Compound; Symmetry; Functional; Remark; Result; expt.
orthorhombic Mn1 O4 Pb2; Fmm2; r2SCAN+rVV10; -; calculated band gap E_g 0.35 eV; -
cubic Bi1 Co1 Sc1; F-43m; r²SCAN; -; formation energy from the elements -0.34 eV atom⁻¹; -
orthorhombic B1 Eu1 H2 Rh4; Cmmm; r²SCAN; -; magnetization M 0.66 μB/atom; -
monoclinic F2 Na5 O4 V1; P2_1/c; DD-r2SCANH; -; DD-r²SCANH direct–fundamental gap difference E_g,dir − E_g 0.11 eV; -
CsSr2Cl5; I-4m2; r2SCAN+rVV10; -; magnetization M 0.00 μB/atom; -
tetragonal Ba1 Fe1 La1 O4; I4mm; HSE; -; magnetization M 0.00 μB/atom; -
tetragonal Cu1 Li2 Se4 Ta1; P-42m; HSE06 with spin-orbit coupling; -; "offset of the lowest direct bandgap above the fundamental bandgap (HSE06 hybrid functional with spin–orbit interaction) 0.33 eV; SOC-induced band gap narrowing (HSE06) 0.02 eV"; -
KCu2F7; Immm; r²SCAN; -; calculated E_g (direct) 1.60 eV; -
rhombohedral Al3 Cl3 I12 La2; R32; r²SCAN; -; "D_calc 2.47 g/cm³; cohesive energy E_c 3.24 eV atom⁻¹"; -
cubic Ca1 Na1 Sb1; F-43m; evGW0; -; calculated band gap E_g 2.80 eV; -
Co2ICl3; C2; r2SCAN+U+rVV10; -; "D_calc 3.48 g/cm³; energy above the convex hull of competing phases 66 meV/atom"; -
Eu2CoSi3; Fmmm; GGA-PBE; -; magnetization M 2.15 μB/atom; -
hexagonal Al3 Cu1 Ni2 Y3; P-62m; r²SCAN; -; bulk modulus B_0 96 GPa; -
orthorhombic O8 Sc2 V5; C222; r2SCAN+U; -; magnetization M 0.00 μB/atom; -
tetragonal Cs1 F4 Mn1; P4/mbm; r2SCAN+U; -; formation energy from the elements -2.97 eV atom⁻¹; -
monoclinic Ba1 Be1 O6 Si2; P2_1; r²SCAN; -; cell volume per atom 12.4 Å^3/atom; -
hexagonal Al1 Mo3 Pa2; P6_3/mmc; GGA-PBE; -; cell volume per atom 19.2 Å^3/atom; -
hexagonal Lu1 Pt1 Sn1; P-62m; GGA-PBE; -; formation energy from the elements -1.03 eV atom⁻¹; -
AgRuF6; R-3; r2SCAN+rVV10; -; cell volume per atom 13.8 Å^3/atom; -
rhombohedral Bi6 Ca3 Cl8 Te2; R-3m; HSE; -; calculated band gap E_g 1.81 eV; -
CuAu-ordered copper gallium sulfide; P-4m2; r²SCAN; -; "D_calc 4.42 g/cm³; energy above the convex hull of competing phases 10 meV/atom; cohesive energy E_c 3.86 eV atom⁻¹"; CuGaS2 (gallite, I-42d): density = 4.36 g/cm³
monoclinic potassium pyrovanadate; C2/m; r²SCAN; -; cell volume per atom 17.4 Å^3/atom; -
orthorhombic Li1 O3 Pa1; Pmmn; r²SCAN; -; bulk modulus B_0 180 GPa; -
TlOBr; Pmmn; r2SCAN+rVV10; -; magnetization M 0.00 μB/atom; -
trigonal Nb2 S1 Se3; P3m1; r2SCAN+D4; the magnetic order is undecided; "maximum local magnetic moment 0.51 Bohr magnetons; magnetization 0.15 T; spin polarization ratio at the Fermi energy (absolute value) 59 %; energy of the lowest non-ferromagnetic order relative to the ferromagnetic state 1 meV per magnetic atom"; -
ThCr2Si2-type LaCo2P2; -; GGA-PBE; -; cell volume per atom 16.0 Å^3/atom; -
KAuF4; Pm-3m; r²SCAN; -; "D_calc 3.68 g/cm³; energy above the convex hull of competing phases 56 meV/atom; cohesive energy E_c 3.21 eV atom⁻¹"; KAuF4 (KBrF4 type, I4/mcm): density = 5.07 g/cm³ (powder, X-ray density)
NaH4BO4; I41/a; r2SCAN+rVV10; -; formation energy from the elements -1.59 eV atom⁻¹; NaH4BO4 (P-1): formation enthalpy = -378 kcal/mol (298 K)
trigonal Ga1 I1 Te1; P3m1; r2SCAN+rVV10; -; cell volume per atom 34.8 Å^3/atom; -
CaFeF6; P42/mcm; r2SCAN+U; -; "maximum local magnetic moment 3.25 Bohr magnetons; magnetization 0.00 T; energy of the lowest non-ferromagnetic order relative to the ferromagnetic state -2 meV per magnetic atom"; -
hexagonal Ga1 Mn1 Y1; P-62m; GGA-PBE; -; "maximum local magnetic moment 3.42 Bohr magnetons; magnetization 0.00 T; spin polarization ratio at the Fermi energy (absolute value) 0.0 %; energy of the lowest non-ferromagnetic order relative to the ferromagnetic state -141 meV per magnetic atom"; -
LiZnIn3P4; P-4m2; r²SCAN; -; magnetization M 0.00 μB/atom; -